HfGeN2O [Cc], -1.5% biaxial strain in the (001) plane / DFT-HSE06 / longest distance from O to its first shell of neighbours: 1.911 Å / strain normal to the (001) plane: 1.322 %
NO₂ [P1̄], at 6 GPa / HSE06+D3 / longest distance from O to its first shell of neighbours: 1.187 Å / change in volume: -23.19 %
GaNbO₄ [C2/m], uniaxial strain ∥ [100]: -0.75% / DFT-HSE06 / longest distance from O to its first shell of neighbours: 2.161 Å / mean transverse strain: 0.246 %
Rb₂TaNbO₆ [Imm2] / DFT-HSE06 / longest distance from O to its first shell of neighbours: 2.006 Å
MgV₂O₂F₈ [C2/m], +2% equibiaxial strain in (001) / HSE06+D3 / longest distance from O to its first shell of neighbours: 1.544 Å / strain normal to the (001) plane: -1.772 %
orthorhombic MoO₃, +0.8% equibiaxial strain in (010) / r²SCAN+rVV10 / longest distance from O to its first shell of neighbours: 1.941 Å / strain normal to the (010) plane: -0.263 %
Al₂Ti₂O₇ [C2/c], uniaxial strain ∥ [001]: +1.5% / DFT-r2SCAN / longest distance from O to its first shell of neighbours: 1.950 Å / mean transverse strain: 0.019 %
C₆H₇N₃OS [P2₁/c], at 3 GPa / HSE06+D3 / longest distance from O to its first shell of neighbours: 1.252 Å / change in volume: -14.84 %
HfTa2VO8 [C222], at 6 GPa / DFT-r2SCAN / longest distance from O to its first shell of neighbours: 2.156 Å / change in volume: -3.557 %
C2N4O4S3 [C2/c], at 4.5 GPa / HSE06+D3 / longest distance from O to its first shell of neighbours: 1.228 Å / change in volume: -19.32 %
C₅BCl₂MnO₅ [Fdd2], at 2 GPa / HSE06+D3 / longest distance from O to its first shell of neighbours: 1.142 Å / change in volume: -13.57 %
SrTi3O7 [P21/m], -2% uniaxial strain along [100] / DFT-r2SCAN / longest distance from O to its first shell of neighbours: 2.275 Å / mean transverse strain: 0.575 %
C6H12N2O8 [P-1] / HSE06+D3 / longest distance from O to its first shell of neighbours: 1.254 Å
LiCrO2 [C2/m], +1.5% biaxial strain in the (001) plane / DFT-PBEsol / longest distance from O to its first shell of neighbours: 2.141 Å / strain normal to the (001) plane: -0.847 %
orthorhombic perovskite ScVO₃, uniaxial strain ∥ [010]: +1% / DFT-HSE06 / longest distance from O to its first shell of neighbours: 2.388 Å
WTiIr₂O₈ [Cmm2], +0.5% equibiaxial strain in (100) / DFT-r2SCAN / longest distance from O to its first shell of neighbours: 2.102 Å / strain normal to the (100) plane: -0.244 %
Ca₃WO₆ [P2₁/c], at 3 GPa / DFT-HSE06 / longest distance from O to its first shell of neighbours: 1.926 Å / change in volume: -2.186 %
kyanite (Al₂SiO₅) [P1̄] / DFT-r2SCAN / longest distance from O to its first shell of neighbours: 1.988 Å
MgGeO₃ [Pbca], -1.5% equibiaxial strain in (001) / DFT-HSE06 / longest distance from O to its first shell of neighbours: 1.799 Å / strain normal to the (001) plane: 1.303 %
ScO₂ [C2/m], -1.2% equibiaxial strain in (001) / DFT-HSE06 / longest distance from O to its first shell of neighbours: 2.145 Å / strain normal to the (001) plane: 1.170 %
C₁₀HgMn₂O₁₀ [P1̄], +4.5% equibiaxial strain in (010) / r²SCAN+rVV10 / longest distance from O to its first shell of neighbours: 1.148 Å / strain normal to the (010) plane: -2.942 %
Bi₃NbO₇ [C222₁], +2.4% equibiaxial strain in (010) / DFT-r2SCAN / longest distance from O to its first shell of neighbours: 2.493 Å / strain normal to the (010) plane: -2.086 %
C4O2Se4 [P21/c], +1.5% biaxial strain in the (010) plane / HSE06+D3 / longest distance from O to its first shell of neighbours: 1.201 Å / strain normal to the (010) plane: -0.688 %
C₄H₆N₄O₃S₂ [P1̄], at 2 GPa / r²SCAN+D3(BJ) / longest distance from O to its first shell of neighbours: 1.436 Å / change in volume: -9.254 %
theta-Al₂O₃, uniaxial strain ∥ [100]: +3.6% / DFT-HSE06 / longest distance from O to its first shell of neighbours: 1.996 Å / mean transverse strain: -0.957 %
C14H14N4O4 [P-1], at 4 GPa / r²SCAN+D3(BJ) / longest distance from O to its first shell of neighbours: 1.224 Å / change in volume: -15.01 %
C₄H₅IN₂O [P1̄], -1.5% equibiaxial strain in (010) / HSE06+D3 / longest distance from O to its first shell of neighbours: 1.398 Å / strain normal to the (010) plane: 1.066 %
C₂H₂N₄O₁₂ [P2₁/c], -1.2% equibiaxial strain in (010) / r²SCAN+D3(BJ) / longest distance from O to its first shell of neighbours: 1.472 Å / strain normal to the (010) plane: 0.770 %
moganite (SiO2) [C2/c], +1.6% biaxial strain in the (010) plane / DFT-r2SCAN / longest distance from O to its first shell of neighbours: 1.623 Å / strain normal to the (010) plane: 0.107 %
Bi₂GeO₅ [Cmc2₁], uniaxial strain ∥ [010]: -2.4% / DFT-r2SCAN / longest distance from O to its first shell of neighbours: 2.776 Å / mean transverse strain: 0.630 %
SeO₂ [P2₁2₁2₁], at 2 GPa / HSE06+D3 / longest distance from O to its first shell of neighbours: 1.840 Å / change in volume: -8.527 %
C₅H₁₀N₂O₆ [P2₁], at 6 GPa / r²SCAN+D3(BJ) / longest distance from O to its first shell of neighbours: 1.267 Å / change in volume: -17.28 %